Calculated properties

r²SCAN+rVV10 predicts that wurtzite AlN alloyed with Sb at 25% of the cation sites (cell and ions relaxed to zero stress, single Al$_{36}$Sb$_{12}$N$_{48}$ SQS cell) has a mean Z* of Al normal to the c axis of 2.77 e, an average Born effective charge of Al along the c axis of 2.89 e, a mean Z* of Sb normal to the c axis of 3.18 e, an average Born effective charge of Sb along the c axis of 3.37 e, a mean Z* of N normal to the c axis of -2.87 e and an average Born effective charge of N along the c axis of -3.01 e.
HSE06-D3(BJ)//r²SCAN+rVV10 predicts that the etch step (*Si)2(*SiH)SiH + H(g) → (*Si)2SiH2 + *SiH (H• breaking the Si-Si dimer bond; doped with As; As in place of a subsurface Si, two bonds from the site) on Si(100)-(2×1), with one H on each dimer atom (1.18 nm² cell) (remark: not checked against measurements) has an energy of reaction, separated reactants to product of -1.83 eV and a ΔE (separated reactants → product, best site) of -1.87 eV.
HSE06 + Boltzmann transport with a constant relaxation time predicts that AlSrGe (P-6m2) (after r2SCAN structural relaxation) (remark: the same calculation in r2SCAN missed its lab check on Hall coefficients for a constant mean free path; the lattice has imaginary phonons at 295 K in one or more functionals; the mean Hall coefficient's sign depends on the scattering that is assumed) has an ordinary Hall coefficient R$_0$ at 295 K in a weak field parallel to a (negative for electron-like carriers) of 0.311 ×10⁻¹⁰ m³/C, an initial slope dρ_H/dB of the ordinary Hall resistivity at 295 K for B ∥ c (negative if electron-like) of -0.064 ×10⁻¹⁰ m³/C and an ordinary Hall effect (OHE) coefficient averaged over orientations at 295 K (weak field, negative for electrons) of 0.186 ×10⁻¹⁰ m³/C.
r²SCAN ΔSCF on r²SCAN+rVV10 geometries gives an N atom (in C2H6N; bonded to 2 C, and to Al of the surface) of the adsorbed product of the step SiMe3(NMe2) → SiMe3* + NMe2* on bare α-Al$_2$O$_3$ (0001) substrate (adsorbed at an areal density of 0.73/nm²) (remark: not checked against measurements; the product may have lower forms) a binding-energy offset of the N 1s XPS peak from that of N bonded to 2 C and one Si in gas-phase N-(trimethylsilyl)dimethylamine of -2.39 eV, an initial-state N 1s binding-energy shift vs. N bound to 2 C and Si in gas-phase (dimethylamino)trimethylsilane (DMATMS) of -1.54 eV and a final-state contribution to the N 1s core-level shift relative to N bonded to 2 C and Si in gas-phase SiMe3(NMe2) of -0.85 eV.
CCSD(T)//ωB97X-D3(BJ) predicts that electron-impact ion-pair formation from gas-phase CHF$_2$OCH$_3$ giving CH$_3$OCF$_2$⁺ and H⁻ (parent molecule: difluoromethyl methyl ether) (remark: not checked against measurements) has a minimum energy thermochemically required for the reaction at 0 K of 10.91 eV.
HSE06 on r²SCAN+rVV10 geometries gives polar o-ZrO$_2$ with 6.25% of the cations replaced by La and 1.56% of the O sites left vacant as compensation ((111)-oriented film at -3% biaxial strain, single Zr$_{30}$La$_2$O$_{63}$ special quasirandom structure) (remark: not checked against measurements) a computed VBM–CBM gap (counting any defect levels) of 5.09 eV.
harmonic transition-state theory on r²SCAN+rVV10//rev-vdW-DF2 predicts that CH$_3$CHCH(ads) → CH$_2$CHCH(ads) + H(ads) on Si-terminated IrSi(011) (axes b < a < c) (remark: the same calculation in rev-vdW-DF2 missed its lab check on barriers) has a base-10 logarithm of the forward reaction rate constant in s⁻¹ at 200 °C of 3.4, a base-10 logarithm of the forward reaction rate constant in s⁻¹ at 300 °C of 5.1, a base-10 logarithm of the forward reaction rate constant in s⁻¹ at 400 °C of 6.4 and a log10 of the reverse reaction rate per site in s⁻¹ at unit coverages and 300 °C of 1.6.
r²SCAN+rVV10//rev-vdW-DF2 gives the reaction Al(CH3CH(CH2)CH3)3* + RhF6* → Al(CH3CH(CH2)CH3)3F* + RhF5* on Al/Rh-terminated RhAl(110) (remark: the same calculation in rev-vdW-DF2 missed its lab check; no saddle, as the path falls straight to the products; further bonds break past the saddle; the top lies below the separated reactants or products) a ΔE$_{max}$ of the proposed path vs. separately adsorbed reactants of -2.37 eV.
scalar-relativistic PBE0 gives an isolated pair of neutral F and Tc atoms (lowest electronic state found, head-on collision, by centre-of-mass energy) (remark: not checked against measurements) a turning-point distance for a collision energy of 1 eV of 1.419 Å, a turning-point distance for a collision energy of 3 eV of 1.371 Å, a turning-point distance for a collision energy of 10 eV of 1.253 Å, a turning-point distance for a collision energy of 30 eV of 1.072 Å, a turning-point distance for a collision energy of 100 eV of 0.848 Å and a turning-point distance for a collision energy of 300 eV of 0.656 Å.
DD-r²SCAN predicts that carbon incorporated on the oxygen sublattice in monoclinic HfO$_2$ (O sublattice position coordinated by 4 Hf atoms, mean separation 2.20 Å, total spin magnetization 0 μB (charge state 0), 1 μB (charge state -1)) (remark: one charge is never the lowest (negative U); a lower electronic state was found; one vibration describes it poorly; such values missed their lab check) has a Huang–Rhys factor for lattice relaxation after the charge-state change -1 → 0, evaluated in charge state 0 of 49, an effective phonon energy ħΩ in charge state 0, along the 0/-1 configuration coordinate of 38 meV and an effective phonon energy ħΩ in charge state -1, along the 0/-1 configuration coordinate of 31 meV.
HSE06 on r²SCAN geometries predicts that an O atom (neighbours Ga at 1.82 Å (which has 4 O), Ga at 1.93 Å (5 O), In at 2.19 Å (5 O); 3.68 Å from the defect) at interstitial H (charge -1; as H on metal; nearest metals In at 1.8 Å, In at 2.1 Å, Zn at 2.5 Å, Ga at 2.5 Å and Zn at 3.2 Å) in amorphous mixed oxide of indium, gallium and zinc in the atomic proportions 4:2:3 (remark: such values missed their lab check; a learned potential made the glass; usually not the lowest form at this charge) has a NQCC C_Q for ¹⁷O of 4.13 MHz and an asymmetry η$_Q$ of the quadrupole coupling tensor of 0.69.
PBE0-D3(BJ)/SMD//B3LYP-D4 gives the aqueous cleavage of the Al-O bond of Al(OH)2(H2O)-OSi(OH)3 (a cluster model of a silicate of Al) by HF2⁻ with NH4⁺ (explicit solvation by 3 extra waters, 1 molar etchant in preassociated form, bond from metal to entering group formed first) (remark: this method missed its lab check; includes the metal's uptake of water; the metal may hold too few waters; forms with a further bridge, which can be much lower, were left out) a reactant-complex free energy at 25 °C, referenced to the free reactants of -30.0 kJ mol⁻¹, a ΔG at 25 °C from the separated reactants to the first transition state (Al–F bond formation with hydrogen transfer) of -1.2 kJ mol⁻¹, a G$_{rel}$ of the 1st intermediate (intact bond, new metal-bound group other than H2O, T = 25 °C, referenced to separated reactants) of -56.8 kJ mol⁻¹, a Gibbs free energy of TS2 (Al–F bond formation) relative to the separated reactants at 25 °C of -28.7 kJ mol⁻¹, a Gibbs free energy of the second intermediate (bond intact, new non-water ligand on the metal) relative to the separated reactants at 25 °C of -91.6 kJ mol⁻¹ and a ΔG(TS3, H transfer) vs. separated reactants at 25 °C of -31.5 kJ mol⁻¹.